First-principles data

RbBBr₃ (space group Pnnm) / r²SCAN+rVV10 / mean atoms-in-molecules (AIM) basin volume for Rb 28.2 Å^3 / mean atoms-in-molecules (AIM) basin volume for B 5.7 Å^3 / mean atoms-in-molecules (AIM) basin volume for Br 35.8 Å^3
Ta₄BTe₅ (space group C2/m) / r²SCAN / mean atoms-in-molecules (AIM) basin volume for Ta 14.9 Å^3 / mean atoms-in-molecules (AIM) basin volume for B 13.0 Å^3 / mean atoms-in-molecules (AIM) basin volume for Te 31.7 Å^3
Y₂Pd₃Ga₉ (space group C2/c) / r²SCAN / mean atoms-in-molecules (AIM) basin volume for Y 15.8 Å^3 / mean atoms-in-molecules (AIM) basin volume for Pd 19.6 Å^3 / mean atoms-in-molecules (AIM) basin volume for Ga 16.6 Å^3
Sc₂Mg₂Ti (space group I4/mmm) / r²SCAN / mean atoms-in-molecules (AIM) basin volume for Sc 16.4 Å^3 / mean atoms-in-molecules (AIM) basin volume for Mg 24.6 Å^3 / mean atoms-in-molecules (AIM) basin volume for Ti 29.8 Å^3
U₂Co₃Al (space group P6₃/mmc) / r²SCAN / mean atoms-in-molecules (AIM) basin volume for U 18.7 Å^3 / mean atoms-in-molecules (AIM) basin volume for Co 14.5 Å^3 / mean atoms-in-molecules (AIM) basin volume for Al 6.6 Å^3
CoCu₂Al₇ (space group P4/mnc) / r²SCAN / mean atoms-in-molecules (AIM) basin volume for Co 32.9 Å^3 / mean atoms-in-molecules (AIM) basin volume for Cu 19.9 Å^3 / mean atoms-in-molecules (AIM) basin volume for Al 10.0 Å^3
Ba₄Tc₃O₁₀ (space group I4/mmm) / r²SCAN / mean atoms-in-molecules (AIM) basin volume for Ba 21.7 Å^3 / mean atoms-in-molecules (AIM) basin volume for Tc 10.3 Å^3 / mean atoms-in-molecules (AIM) basin volume for O 12.2 Å^3
Ba₇In₃N₂ (space group Cmmm) / r²SCAN / mean atoms-in-molecules (AIM) basin volume for Ba 31.2 Å^3 / mean atoms-in-molecules (AIM) basin volume for In 53.9 Å^3 / mean atoms-in-molecules (AIM) basin volume for N 20.1 Å^3
La3Mg2TaO9 (space group P21/c) / r²SCAN / mean atoms-in-molecules (AIM) basin volume for La 17.8 Å^3 / mean atoms-in-molecules (AIM) basin volume for Mg 4.5 Å^3 / mean atoms-in-molecules (AIM) basin volume for Ta 8.8 Å^3 / mean atoms-in-molecules (AIM) basin volume for O 13.3 Å^3
Ca₁₁Pd₄Ag₉ (space group Cmmm) / r²SCAN / mean atoms-in-molecules (AIM) basin volume for Ca 14.8 Å^3 / mean atoms-in-molecules (AIM) basin volume for Pd 27.7 Å^3 / mean atoms-in-molecules (AIM) basin volume for Ag 33.1 Å^3
Pd₂Bi (space group Cmc2₁) / r²SCAN / mean atoms-in-molecules (AIM) basin volume for Pd 18.3 Å^3 / mean atoms-in-molecules (AIM) basin volume for Bi 20.6 Å^3
NdSF (space group P4/nmm) / r²SCAN / mean atoms-in-molecules (AIM) basin volume for Nd 16.8 Å^3 / mean atoms-in-molecules (AIM) basin volume for S 25.4 Å^3 / mean atoms-in-molecules (AIM) basin volume for F 11.8 Å^3
Y₅Co₂Bi (space group I4/mcm) / r²SCAN / mean atoms-in-molecules (AIM) basin volume for Y 19.8 Å^3 / mean atoms-in-molecules (AIM) basin volume for Co 29.5 Å^3 / mean atoms-in-molecules (AIM) basin volume for Bi 44.3 Å^3
AuIBr3 (space group P1) / r²SCAN+rVV10 / mean atoms-in-molecules (AIM) basin volume for Au 22.1 Å^3 / mean atoms-in-molecules (AIM) basin volume for I 37.7 Å^3 / mean atoms-in-molecules (AIM) basin volume for Br 34.4 Å^3
Sr₃AlO (space group Pm3̄m) / r²SCAN+rVV10 / mean atoms-in-molecules (AIM) basin volume for Sr 21.3 Å^3 / mean atoms-in-molecules (AIM) basin volume for Al 55.6 Å^3 / mean atoms-in-molecules (AIM) basin volume for O 17.0 Å^3
Y₂Ni₃RuAs₄ (space group P4̄m2) / r²SCAN / mean atoms-in-molecules (AIM) basin volume for Y 15.0 Å^3 / mean atoms-in-molecules (AIM) basin volume for Ni 13.2 Å^3 / mean atoms-in-molecules (AIM) basin volume for Ru 18.4 Å^3 / mean atoms-in-molecules (AIM) basin volume for As 18.6 Å^3